DFT results

According to DFT-r2SCAN, GB diffusion of Zn in fcc Cu, Σ9 (221)[1-10] symmetric tilt boundary (remark: this method missed its lab check) has a migration energy of the Zn–vacancy pair on Cu sites along [1-10] of 0.43 eV, a migration energy of the Zn–vacancy pair on Cu sites along [11-4] of 0.46 eV, an Em of the Zn interstitial/interstitialcy along [1-10] of 0.37 eV and an Em of the Zn interstitial/interstitialcy along [11-4] of 0.51 eV.